Simulation summary

- HfO2 (amorphous, 6.7 surface F per nm²), surface Hf atom (bonded to 6 O, and to Cl of the adsorbate; 4.0 Å below the adsorbate-free surface's top heavy atom) beside intact adsorbed Cl2, at a coverage of 0.84/nm²: HSE06 ΔSCF on r2SCAN+rVV10 geometries (remark: its lab check passed, but had no case like this; one small patch, and a learned potential made the glass; the surface is metastable, as it has a lower form; less sure for a transition metal in a compound) Hf 4f7/2 binding energy shift relative to the substrate peak -0.01 eV